Simulation summary

tetragonal LaYO2Te in I4mm, tetragonal / HSE06 hybrid DFT / calculated band gap Eg 2.25 eV
Rb2NaMnF6, slab model of the (100) surface, ~12 Å thick / HSE12 / calculated band gap Eg 4.42 eV
RbIO2F2 in Pca21, (100) surface, 4.2 Å film / r2SCAN meta-GGA / calculated band gap Eg 4.80 eV
CuGeP2, (110) film, about 8 Å thick (on the ordered crystal's own axes), with As for the outermost P / HISS (remark: doubtful) / calculated band gap Eg 0.23 eV
BiTeSe4 in P-1, sheet, 3 layers / HSEsol / calculated band gap Eg 0.00 eV
rhombohedral HfFeNi4 in R3m, rhombohedral / HSE06 hybrid DFT / calculated band gap Eg 0.00 eV
orthorhombic KGaH2(001) slab in Cmcm, orthorhombic, film 13.5 angstroms in thickness / r2SCAN meta-GGA / calculated band gap Eg 0.33 eV
orthorhombic ordered Mg0.4Cd0.6S0.2Te0.8(100) slab in Imm2, orthorhombic, film 9.0 angstroms in thickness / HSE06 hybrid DFT / calculated band gap Eg 2.75 eV
monoclinic InAl4GaSe5S in Cm, monoclinic / HSE06+D3(BJ) / calculated band gap Eg 1.93 eV
orthorhombic SrPdNiGa5(010) slab in Imm2, orthorhombic, film 17.8 angstroms in thickness / HSE12s / calculated band gap Eg 0.00 eV
BaIn2Ir4Sn4 in I-42m, (100) surface, 10.6 Å film / r²SCAN+D3(BJ) / calculated band gap Eg 0.00 eV
LaBiO4, slab model of the (001) surface, film thickness ~10 Å, plane indexed on the ordered lattice, Se replacing the outermost O atoms / HSE06 hybrid DFT / calculated band gap Eg 0.94 eV
tetragonal CoNiCu(110) slab in P4mm, tetragonal, film 6.9 angstroms in thickness / optB88-vdW / calculated band gap Eg 0.00 eV
Hf2Zr4S3 in P-1 / AM05 / calculated band gap Eg 0.00 eV
orthorhombic Ba3Sr2Ca(100) slab in Cmmm, orthorhombic, film 6.6 angstroms in thickness / HSE06 hybrid DFT / calculated band gap Eg 0.00 eV
monoclinic Ru6CuRhAl16 in C2/m, monoclinic / optB86b-vdW / calculated band gap Eg 0.00 eV
hexagonal KHBr2(11-20) slab in P63/mmc, hexagonal, film 12.8 angstroms in thickness / HSEsol / calculated band gap Eg 5.52 eV
tetragonal Pd4Ag5(001) slab in I4/mmm, tetragonal, film 7.9 angstroms in thickness / HSE12s / calculated band gap Eg 0.00 eV
orthorhombic Na3H2I in Immm, orthorhombic / HSE06 hybrid DFT / calculated band gap Eg 4.61 eV
AgCuGeSe3 in Cc, (010) surface, 6.0 Å film / HSE06 hybrid DFT / calculated band gap Eg 0.24 eV
Cs2WBr6 in Fm-3m, (111) surface, 18.3 Å film / r²SCAN+D3(BJ)-ATM / calculated band gap Eg 0.00 eV
monoclinic Fe2Pt2Cu5Ni in Pm, monoclinic / r2SCAN meta-GGA / calculated band gap Eg 0.00 eV
hexagonal MgNi2In(10-10) slab in P63/mmc, hexagonal, film 3.7 angstroms in thickness / HSEsol / calculated band gap Eg 0.00 eV
orthorhombic Zr2Sn in Pnma, orthorhombic / r2SCAN meta-GGA / calculated band gap Eg 0.00 eV